crystal & space group & case & functional & remark & result \\
\hline
ordered Sc0.125Al0.875N & Cm & gadolinium incorporated on the scandium sublattice, ordered alloy & r2SCAN with HSE06 band edges + a polaron self-interaction correction & the host's gap may be too narrow; 4f levels left out & (1+/0) level relative to the valence band maximum 0.89 eV; (1+/0) level's depth below the conduction band minimum 4.46 eV \\
ordered GeSe0.75S0.25 & P-1 & interstitial hydrogen, ordered alloy & DD-RSH-CAM & a lower state may be missing; this method missed its lab check & (1+/1−) level relative to the valence band maximum 0.92 eV; (1+/1−) level's depth below the conduction band minimum 0.49 eV \\
ordered Hf0.5Zr0.5O2 & Pc & aluminum incorporated on the zirconium sublattice next to interstitial hydrogen, total magnetic moment 1 μB for q = +1 and 0 μB for q = 0 & HISS & the same atoms are lower as another defect; the host itself traps this carrier about as well; this method missed its lab check & (1+/0) level relative to the valence band maximum 1.02 eV; (1+/0) level's depth below the conduction band minimum 5.48 eV \\
monoclinic O2Zr & - & lanthanum incorporated on the zirconium sublattice next to niobium incorporated on the zirconium sublattice, charge-state-specific ground-state geometry & HSE06 & the pair may not be bound; not checked against measurements & (1−/2−) level relative to the valence band maximum 4.67 eV; pressure derivative of the (-1/-2) level position above the valence-band maximum 23 meV/GPa; d[E_C − ε(-1/-2)]/dP -27 meV/GPa \\
zinc-blende GaAs & F-43m & Cu on Ga's site next to N on As's site, in its lowest form at each charge & r²SCAN & - & (1−/2−) level relative to the valence band maximum 0.39 eV; pressure derivative of the (-1/-2) level position above the valence-band maximum 5 meV/GPa; d[E_C − ε(-1/-2)]/dP 106 meV/GPa \\
ordered ZnSe0.25S0.75 & P-43m & tin incorporated on the sulfur sublattice, ordered alloy & HSE06 & a charge may not be stable; the host's gap may be too narrow & (1−/2−) level relative to the valence band maximum 2.81 eV; (1−/2−) level's depth below the conduction band minimum 0.22 eV \\
beta-Ga2O3 & - & germanium incorporated on the gallium sublattice next to zinc incorporated on the gallium sublattice, charge-state-specific ground-state geometry & HSE06 & the pair may not be bound; not checked against measurements & (2+/1+) level relative to the valence band maximum 0.30 eV; pressure derivative of the (+2/+1) level position above the valence-band maximum -9 meV/GPa; d[E_C − ε(+2/+1)]/dP 56 meV/GPa \\
sinoite (N2OSi2) & - & boron incorporated on the silicon sublattice next to nitrogen on the oxygen site, charge-state-specific ground-state geometry & HSE06 & not checked against measurements & (0/1−) level relative to the valence band maximum 1.84 eV; pressure derivative of the (0/-1) level position above the valence-band maximum 11 meV/GPa; d[E_C − ε(0/-1)]/dP 47 meV/GPa \\
P on W's site in free-standing monolayer 2H-WSe2 & - & - & rev-vdW-DF2 & such values missed their lab check & (1−/2−) level relative to the valence band maximum 2.16 eV; (1−/2−) level's depth below the conduction band minimum -0.56 eV; (-1/-2) charge transition level relative to the vacuum level -3.16 eV \\
anatase O2Ti & - & bismuth incorporated on the titanium sublattice, total magnetic moment 0 μB for q = +1 and 1 μB for q = 0 & r²SCAN & one charge is never the lowest (negative U); this method missed its lab check & (1+/0) level relative to the valence band maximum 2.12 eV; (1+/0) level's depth below the conduction band minimum 0.40 eV \\
CH on S's site in free-standing monolayer 1T-ZrS2 & - & - & dielectric-dependent range-separated hybrid r2SCAN & the defect holds the carrier little better than the perfect sheet does; such values missed their lab check & (2+/1+) level relative to the valence band maximum 0.04 eV; (2+/1+) level's depth below the conduction band minimum 2.82 eV; (+2/+1) charge transition level relative to the vacuum level -7.46 eV \\
θ-Al2O3 & C2/m & hafnium incorporated on the aluminum sublattice next to an aluminum vacancy, charge-state-specific ground-state geometry & DD-r2SCAN & its two charges lie on unlike sites or axes; not checked against measurements & (1−/2−) level relative to the valence band maximum 3.27 eV; pressure derivative of the (-1/-2) level position above the valence-band maximum -19 meV/GPa; d[E_C − ε(-1/-2)]/dP 64 meV/GPa \\
monoclinic HfO2 & - & barium incorporated on the hafnium sublattice & DD-RSH-CAM & - & (3+/2+) level relative to the valence band maximum 1.37 eV; (3+/2+) level's depth below the conduction band minimum 5.47 eV; (2+/0) level relative to the valence band maximum 1.65 eV; (2+/0) level's depth below the conduction band minimum 5.19 eV \\
c-BN & - & iron incorporated on the boron sublattice, net spin moment: 4 μB for charge +1, 5 μB for charge 0, metastable defect configuration for charge +1 & r²SCAN & a lower electronic state was found; this method missed its lab check & (1+/0) level relative to the valence band maximum 0.43 eV; (1+/0) level's depth below the conduction band minimum 4.57 eV \\
extra molybdenum atom in a low-density model of amorphous SiO2 & - & ensemble mean over amorphous models, lowest-energy site in each & HSE06 on r2SCAN geometries & not checked against measurements; the glass is a bond-switching model & (2+/1+) level relative to the valence band maximum 3.14 eV; (1+/0) level relative to the valence band maximum 4.60 eV \\
cubic SrTiO3 & Pm-3m & Mn on Sr's site & HSE06 & less sure for a partly filled d or f shell; the carriers may be the host's own; a charge may not be stable; the host's gap is unsure; this method missed its lab check & (3+/2+) level relative to the valence band maximum 0.38 eV; (3+/2+) level's depth below the conduction band minimum 2.95 eV \\
wurtzite AlN & P63mc & Os on Al's site, net spin 1 μB at charge 0 and 2 μB at charge -1 & HSE06 & - & (0/1−) level relative to the valence band maximum 3.84 eV; (0/1−) level's depth below the conduction band minimum 1.75 eV \\
4H-CSi & P63mc & silicon on the carbon site next to interstitial fluorine, charge-state-specific ground-state geometry & HSE06 & its two charges lie on unlike sites or axes; not checked against measurements & (1+/1−) level relative to the valence band maximum 1.56 eV; pressure derivative of the (+1/-1) level position above the valence-band maximum 4 meV/GPa; d[E_C − ε(+1/-1)]/dP -2 meV/GPa \\
zircon-type O4SiZr & - & calcium incorporated on the silicon sublattice & DD-RSH-CAM & - & (3+/1+) level relative to the valence band maximum 2.11 eV; (3+/1+) level's depth below the conduction band minimum 5.89 eV \\
interstitially incorporated Ti in amorphous HfAl2O5 & - & ensemble mean over amorphous models, lowest-energy site in each & r²SCAN & not checked against measurements; a learned potential made the glass & (4+/3+) level relative to the valence band maximum 2.66 eV \\
in-layer Ru interstitial defect in free-standing ML 2H-WS2 & - & - & r2SCAN+rVV10 & the same atoms are lower as another defect; its charges may be different centres; such values missed their lab check & (1+/0) level relative to the valence band maximum 0.36 eV; (1+/0) level's depth below the conduction band minimum 1.61 eV; (+1/0) charge transition level relative to the vacuum level -5.59 eV; (0/1−) level relative to the valence band maximum 2.29 eV; (0/1−) level's depth below the conduction band minimum -0.32 eV; (0/-1) charge transition level relative to the vacuum level -3.66 eV \\
bixbyite In2O3 & - & selenium incorporated on the oxygen sublattice, total magnetic moment 1 μB for q = +5 and 0 μB for q = +4 & HSE06 & it has rearranged away from the named sites; one charge is never the lowest (negative U); an unsure charge correction; the host itself traps this carrier about as well & (5+/4+) level relative to the valence band maximum 0.14 eV; (5+/4+) level's depth below the conduction band minimum 2.47 eV \\
an extra Co atom in amorphous GeS2 & - & mean over cells' lowest sites & r2SCAN+rVV10 on r2SCAN geometries & not checked against measurements; a learned potential made the glass; the guest binds to a flaw of the glass in some cells; charge or spin leaves the guest in some cells; inside a band & (3+/2+) level relative to the valence band maximum -0.81 eV; (2+/1+) level relative to the valence band maximum -0.26 eV \\
bixbyite O3Sc2 & - & interstitial molybdenum & r2SCAN with HSE06 band edges & a lower state may be missing; less sure for a partly filled d or f shell; the host's gap may be too narrow & (1+/0) level relative to the valence band maximum 4.11 eV; (1+/0) level's depth below the conduction band minimum 1.58 eV \\
zinc-blende SiGe & F-43m & Ni on Si's site, an ordered alloy, in its lowest form at each charge & r²SCAN & the same atoms are lower as another defect; the spin is unsure; not checked against measurements & (0/1−) level relative to the valence band maximum 0.38 eV; pressure derivative of the (0/-1) level position above the valence-band maximum -5 meV/GPa; d[E_C − ε(0/-1)]/dP -13 meV/GPa \\
GaAl7N8 & Cm & interstitial Pt, an ordered alloy & r2SCAN with HSE06 band edges & a lower state may be missing; spin-orbit coupling matters here, and is left out; less sure for a partly filled d or f shell; an unsure finite-size correction; a charge may not be stable; the host's gap may be too narrow & (3+/2+) level relative to the valence band maximum 0.98 eV; (3+/2+) level's depth below the conduction band minimum 4.25 eV; (2+/1+) level relative to the valence band maximum 1.16 eV; (2+/1+) level's depth below the conduction band minimum 4.07 eV \\
orthorhombic Sb2Se3 & Pnma & silver incorporated on the antimony sublattice, Wyckoff 4c, CN = 6 (Se), d_avg = 2.95 Å & r2SCAN+rVV10 with HSE06 band edges & a lower state may be missing; less sure for a partly filled d or f shell; a charge may not be stable & (0/1−) level relative to the valence band maximum 0.23 eV; (0/1−) level's depth below the conduction band minimum 1.18 eV; (1−/2−) level relative to the valence band maximum 0.47 eV; (1−/2−) level's depth below the conduction band minimum 0.94 eV \\
hexagonal La2O3 & P-3m1 & aluminum incorporated on the lanthanum sublattice next to zirconium incorporated on the lanthanum sublattice, charge-state-specific ground-state geometry & DD-r2SCAN & not checked against measurements & (1+/1−) level relative to the valence band maximum 5.18 eV; pressure derivative of the (+1/-1) level position above the valence-band maximum 8 meV/GPa; d[E_C − ε(+1/-1)]/dP -5 meV/GPa \\
zinc blende GaP & - & interstitial hydrogen, net spin moment: 1 μB for charge 0, 0 μB for charge -1, metastable defect configuration for charge -1 & DD-r2SCAN & one charge is never the lowest (negative U) & (0/1−) level relative to the valence band maximum 1.67 eV; (0/1−) level's depth below the conduction band minimum 0.68 eV \\
quartz (O2Si) & P3221 & phosphorus incorporated on the silicon sublattice next to tin incorporated on the silicon sublattice, net spin moment: 1 μB for charge 0, 0 μB for charge -1, metastable defect configuration for charge -1 & r²SCAN & this method missed its lab check & (0/1−) level relative to the valence band maximum 4.39 eV; (0/1−) level's depth below the conduction band minimum 2.22 eV \\
cassiterite (O2Sn) & - & sulfur incorporated on the oxygen sublattice, total magnetic moment 1 μB for q = +1 and 0 μB for q = 0 & r²SCAN & one charge is never the lowest (negative U); this method missed its lab check & (1+/0) level relative to the valence band maximum 0.35 eV; (1+/0) level's depth below the conduction band minimum 1.43 eV \\
diamond cubic Si & Fd-3m & bismuth substitutional next to interstitial carbon, total magnetic moment 1 μB for q = 0 and 0 μB for q = -1 & DD-r2SCAN & - & (0/1−) level relative to the valence band maximum 0.80 eV; (0/1−) level's depth below the conduction band minimum 0.35 eV \\